NaCl-type CaO with 4 Ba substituted for Ca per 16 formula units, single stress-free SQS cell, P1 / r2SCAN+rVV10 (remark: not checked against measurements) / average bond length at the Ba sites: 2.624 Å / shortest Ba–ligand distance: 2.497 Å / effective coordination number (ECN) of barium: 5.8 / largest deviation of Ba from its ideal lattice site: 0.18 Å / average bond length at the Ca sites: 2.421 Å / shortest Ca–ligand distance: 2.289 Å